Simulation summary

At the r2SCAN level, a Zn atom (bonded to 4 O; 3.84 Å from the defect) at an O vacancy (charge +2; the missing O was bonded to 1 In, 1 Ga and 2 Zn; nearest metals Zn at 2.2 Å, Zn at 2.4 Å, Ga at 2.5 Å, In at 2.6 Å and Ga at 3.5 Å) in a-InGaZnO4 (remark: not checked against measurements; a learned potential made the glass; without the cell's charged background, about 0.2 eV higher per unit of positive charge; with the core hole its sign may differ) shows a Zn 1s XPS binding energy shift (initial-state approximation) referenced to the mean of all Zn sites in the defect-free film of 0.05 eV and a Zn 1s BE shift (initial state only, same atom, defective minus pristine) of 0.01 eV. According to r2SCAN, a Zn atom (bonded to 3 O; to 4 O without the defect; 1.88 Å from the defect) at an O vacancy (charge 0; the missing O was bonded to 1 Ga and 3 Zn; nearest metals Zn at 1.5 Å, Zn at 1.6 Å, Zn at 1.9 Å, Ga at 1.9 Å and Zn at 3.7 Å) in amorphous GaZnO_x (Ga/Zn = 1/1) (remark: not checked against measurements; a learned potential made the glass; with the core hole its sign may differ) has a Zn 1s XPS binding energy shift (initial-state approximation) referenced to the mean of all Zn sites in the defect-free film of 0.95 eV and a Zn 1s BE shift (initial state only, same atom, defective minus pristine) of 0.82 eV. According to r2SCAN, a Zn atom (bonded to 4 O; 3.66 Å from the defect) at an O vacancy (charge +2; the missing O was bonded to 1 In, 1 Ga and 2 Zn; nearest metals Zn at 2.1 Å, Zn at 2.3 Å, In at 2.4 Å, Ga at 2.4 Å and Zn at 3.3 Å) in amorphous indium gallium zinc oxide with an atomic ratio of In:Ga:Zn = 2:1:3 (remark: not checked against measurements; a learned potential made the glass; without the cell's charged background, about 0.2 eV higher per unit of positive charge; with the core hole its sign may differ) has a Zn 1s XPS binding energy shift (initial-state approximation) referenced to the mean of all Zn sites in the defect-free film of -0.11 eV and a Zn 1s BE shift (initial state only, same atom, defective minus pristine) of 0.27 eV. At the r2SCAN level, a Zn atom (bonded to 4 O and 1 H; to 5 O without the defect; 1.80 Å from the defect) at an O vacancy holding one H (charge -1; as H on metal; the missing O was bonded to 1 In and 3 Zn; nearest metals Zn at 1.9 Å, Zn at 2.1 Å, Zn at 2.1 Å, In at 2.2 Å and Zn at 3.1 Å) in amorphous InZnO_x (In/Zn = 1/3) (remark: not checked against measurements; a learned potential made the glass; it may ionize in a larger cell; metals trap two of the electrons, and in HSE06 such forms are almost never as stable as charge +1; without the cell's charged background, about 0.2 eV higher per unit of positive charge; with the core hole its sign may differ) shows a Zn 1s XPS binding energy shift (initial-state approximation) referenced to the mean of all Zn sites in the defect-free film of 0.64 eV and a Zn 1s BE shift (initial state only, same atom, defective minus pristine) of 0.42 eV. At the r2SCAN level, a Zn atom (bonded to 3 O; to 4 O without the defect; 2.23 Å from the defect) at an O vacancy (charge +2; the missing O was bonded to 1 Ga and 3 Zn; nearest metals Zn at 2.2 Å, Ga at 2.3 Å, Zn at 2.5 Å, Zn at 2.6 Å and Ga at 3.1 Å) in amorphous indium gallium zinc oxide with an atomic ratio of In:Ga:Zn = 1:3:6 (remark: not checked against measurements; a learned potential made the glass; includes a lasting rearrangement of the glass; without the cell's charged background, about 0.2 eV higher per unit of positive charge; with the core hole its sign may differ) shows a Zn 1s XPS binding energy shift (initial-state approximation) referenced to the mean of all Zn sites in the defect-free film of 0.95 eV and a Zn 1s BE shift (initial state only, same atom, defective minus pristine) of 0.26 eV. At the r2SCAN level, a Zn atom (bonded to 4 O; 2.57 Å from the defect) at an O vacancy holding two H (charge +2; as one H on metal and a hydroxyl; the missing O was bonded to 2 Ga and 1 Zn; nearest metals Ga at 1.7 Å, Zn at 2.0 Å, Ga at 2.9 Å, Zn at 3.0 Å and Ga at 3.3 Å) in amorphous Ga-Zn oxide (Ga:Zn = 1:5) (remark: not checked against measurements; a learned potential made the glass; without the cell's charged background, about 0.2 eV higher per unit of positive charge; with the core hole its sign may differ) shows a Zn 1s XPS binding energy shift (initial-state approximation) referenced to the mean of all Zn sites in the defect-free film of 0.18 eV and a Zn 1s BE shift (initial state only, same atom, defective minus pristine) of 0.33 eV. According to r2SCAN, a Zn atom (bonded to 4 O; 3.09 Å from the defect) at interstitial H (charge -1; as H on metal; nearest metals Ga at 1.6 Å, Zn at 2.9 Å, Zn at 3.1 Å, Ga at 3.2 Å and Zn at 3.4 Å) in amorphous GaZnO_x (Ga/Zn = 1/2) (remark: not checked against measurements; a learned potential made the glass; usually not the lowest form at this charge; without the cell's charged background, about 0.2 eV higher per unit of positive charge; with the core hole its sign may differ) has a Zn 1s XPS binding energy shift (initial-state approximation) referenced to the mean of all Zn sites in the defect-free film of -0.08 eV and a Zn 1s BE shift (initial state only, same atom, defective minus pristine) of 0.03 eV. At the r2SCAN level, a Zn atom (bonded to 4 O; 3.68 Å from the defect) at an O vacancy (charge 0; the missing O was bonded to 2 In and 2 Zn; nearest metals In at 1.8 Å, Zn at 1.8 Å, Zn at 2.5 Å, In at 2.7 Å and Zn at 3.1 Å) in amorphous InZnO_x (In/Zn = 1/2) (remark: not checked against measurements; a learned potential made the glass; with the core hole its sign may differ) shows a Zn 1s XPS binding energy shift (initial-state approximation) referenced to the mean of all Zn sites in the defect-free film of 0.01 eV and a Zn 1s BE shift (initial state only, same atom, defective minus pristine) of 0.02 eV. At the r2SCAN level, a Zn atom (bonded to 4 O; 3.83 Å from the defect) at interstitial H (charge -1; as H on metal; nearest metals Zn at 1.7 Å, Ga at 1.7 Å, Ga at 2.8 Å, Ga at 3.0 Å and Ga at 3.4 Å) in amorphous GaZnO_x (Ga/Zn = 2/1) (remark: not checked against measurements; a learned potential made the glass; usually not the lowest form at this charge; without the cell's charged background, about 0.2 eV higher per unit of positive charge; with the core hole its sign may differ) shows a Zn 1s XPS binding energy shift (initial-state approximation) referenced to the mean of all Zn sites in the defect-free film of 0.14 eV and a Zn 1s BE shift (initial state only, same atom, defective minus pristine) of 0.06 eV. According to r2SCAN, a Zn atom (bonded to 4 O; 3.30 Å from the defect) at interstitial H (charge +1; as a hydroxyl; nearest metals Zn at 2.3 Å, Zn at 2.4 Å, Zn at 2.8 Å, Zn at 2.8 Å and Zn at 2.8 Å) in amorphous InZnO_x (In/Zn = 1/5) (remark: not checked against measurements; a learned potential made the glass; without the cell's charged background, about 0.2 eV higher per unit of positive charge; with the core hole its sign may differ) has a Zn 1s XPS binding energy shift (initial-state approximation) referenced to the mean of all Zn sites in the defect-free film of 0.28 eV and a Zn 1s BE shift (initial state only, same atom, defective minus pristine) of 0.09 eV.